Simulation summary

With r2SCAN, we obtain for Pd2Si (space group Fm-3m) a wavenumber of the lowest-lying optical phonon at the Brillouin zone centre (negative if imaginary) of 188.4 cm^-1.
With PBEsol, we obtain for rhombohedral Mo15Sn2Se19 (space group R-3c) (-1% biaxial strain in the (0001) plane) a wavenumber of the lowest-lying optical phonon at the Brillouin zone centre (negative if imaginary) of 27.60 cm^-1.
Calculations on C12H4I4O2S4 (space group P-1) (at 8 GPa) with r2SCAN+rVV10 yield a wavenumber of the lowest-lying optical phonon at the Brillouin zone centre (negative if imaginary) of 58.90 cm^-1.
With PET-OMat-S (machine-learned potential), we obtain for orthorhombic TaRh2Co (space group Ama2) a wavenumber of the lowest-lying optical phonon at the Brillouin zone centre (negative if imaginary) of 87.43 cm^-1.
Calculations on tetragonal ScGa2Al2 (space group I4/mmm) with PBEsol yield a wavenumber of the lowest-lying optical phonon at the Brillouin zone centre (negative if imaginary) of 87.52 cm^-1.
With MACE-MPA-0+D3(BJ) (machine-learned potential), we obtain for monoclinic Cs2BaPb2Te4 (space group C2/m) a wavenumber of the lowest-lying optical phonon at the Brillouin zone centre (negative if imaginary) of 24.52 cm^-1.
Calculations on monoclinic InGaAlSb3 (space group Cm) (-3% uniaxial strain along [001]) with PBEsol yield a wavenumber of the lowest-lying optical phonon at the Brillouin zone centre (negative if imaginary) of 44.47 cm^-1.
With LDA, we obtain for trigonal Mn2GeI6 (space group P-31m) a wavenumber of the lowest-lying optical phonon at the Brillouin zone centre (negative if imaginary) of 47.56 cm^-1.
Calculations on hexagonal Ca3PdGa3Ge2 (space group P-62m) with PET-OMAD-S (machine-learned potential) yield a wavenumber of the lowest-lying optical phonon at the Brillouin zone centre (negative if imaginary) of 98.06 cm^-1.
Calculations on Pd6CuAl2 (space group Fmmm) with PBEsol yield a wavenumber of the lowest-lying optical phonon at the Brillouin zone centre (negative if imaginary) of 98.19 cm^-1.
With SevenNet-l3i5 (machine-learned potential), we obtain for monoclinic K2AgYb3S6 (space group C2/m) (remark: doubtful: it relaxed to a cell whose proportions differ from the given one's by over 8%) a wavenumber of the lowest-lying optical phonon at the Brillouin zone centre (negative if imaginary) of -41.62 cm^-1.
Calculations on tetragonal AuCu2Al (space group P4/mmm) with EAM (force field) yield a wavenumber of the lowest-lying optical phonon at the Brillouin zone centre (negative if imaginary) of 112.2 cm^-1.
With PET-OMat-S (machine-learned potential), we obtain for orthorhombic LaIrGa2 (space group Cmcm) a wavenumber of the lowest-lying optical phonon at the Brillouin zone centre (negative if imaginary) of 50.18 cm^-1.
With PET-MAD-S 1.6 (machine-learned potential), we obtain for tetragonal InTiPt6 (space group P4/mmm) a wavenumber of the lowest-lying optical phonon at the Brillouin zone centre (negative if imaginary) of 71.92 cm^-1.
With MACE-MPA-0 (machine-learned potential), we obtain for tetragonal Ti4CoPt (space group P4/mmm) a wavenumber of the lowest-lying optical phonon at the Brillouin zone centre (negative if imaginary) of 93.60 cm^-1.
Calculations on hexagonal SrPdO3 (space group P6_3/mmc) with SevenNet-0 (machine-learned potential) yield a wavenumber of the lowest-lying optical phonon at the Brillouin zone centre (negative if imaginary) of -90.05 cm^-1.
With PET-OMAD-S (machine-learned potential), we obtain for monoclinic Pb3MoO6 (space group C2/m) a wavenumber of the lowest-lying optical phonon at the Brillouin zone centre (negative if imaginary) of -90.93 cm^-1.
Calculations on orthorhombic TaTiMn (space group Imma) with SevenNet-l3i5 (machine-learned potential) yield a wavenumber of the lowest-lying optical phonon at the Brillouin zone centre (negative if imaginary) of 89.62 cm^-1.
With PBEsol, we obtain for orthorhombic CaPdAg (space group Imma) a wavenumber of the lowest-lying optical phonon at the Brillouin zone centre (negative if imaginary) of 69.22 cm^-1.
With PET-MAD-S 1.6 (machine-learned potential), we obtain for monoclinic C4H7BrClNS2 (space group Cc) a wavenumber of the lowest-lying optical phonon at the Brillouin zone centre (negative if imaginary) of 30.23 cm^-1.
Calculations on rhombohedral Pd4In3 (space group R-3) with PET-OMAD-S (machine-learned potential) yield a wavenumber of the lowest-lying optical phonon at the Brillouin zone centre (negative if imaginary) of 42.67 cm^-1.
Calculations on tetragonal BaHgAsF (space group P4/nmm) with PBEsol yield a wavenumber of the lowest-lying optical phonon at the Brillouin zone centre (negative if imaginary) of 43.16 cm^-1.
Calculations on C6H12N2S4 (space group P-1) (at 2 GPa) with rVV10 yield a wavenumber of the lowest-lying optical phonon at the Brillouin zone centre (negative if imaginary) of 81.03 cm^-1.
Calculations on trigonal BaZnBiH (space group P3m1) with optPBE-vdW yield a wavenumber of the lowest-lying optical phonon at the Brillouin zone centre (negative if imaginary) of 80.26 cm^-1.
Calculations on La2Au6Al (space group P-3m1) with MACE-MPA-0 (machine-learned potential) yield a wavenumber of the lowest-lying optical phonon at the Brillouin zone centre (negative if imaginary) of 39.42 cm^-1.
Calculations on CuAuAgIn (space group F-43m) with MACE-MPA-0 (machine-learned potential) yield a wavenumber of the lowest-lying optical phonon at the Brillouin zone centre (negative if imaginary) of 87.64 cm^-1.
Calculations on Cs3MoO3H3 (space group R3) with PET-MAD-S 1.6+D3(BJ) (machine-learned potential) yield a wavenumber of the lowest-lying optical phonon at the Brillouin zone centre (negative if imaginary) of 59.80 cm^-1.
With LDA, we obtain for GaAlTe2 (space group P-6m2) a wavenumber of the lowest-lying optical phonon at the Brillouin zone centre (negative if imaginary) of 20.63 cm^-1.
Calculations on trigonal Mg2CdZnO4 (space group P3m1) with r2SCAN yield a wavenumber of the lowest-lying optical phonon at the Brillouin zone centre (negative if imaginary) of 50.54 cm^-1.
With PBEsol, we obtain for tetragonal CdZn4S2Se3 (space group I-4m2) a wavenumber of the lowest-lying optical phonon at the Brillouin zone centre (negative if imaginary) of 42.25 cm^-1.
With PET-MAD-S 1.6 (machine-learned potential), we obtain for RbBaRhF6 (space group F-43m) a wavenumber of the lowest-lying optical phonon at the Brillouin zone centre (negative if imaginary) of 59.23 cm^-1.
With EAM (force field), we obtain for trigonal NiPdAu7 (space group P-31m) a wavenumber of the lowest-lying optical phonon at the Brillouin zone centre (negative if imaginary) of 28.91 cm^-1.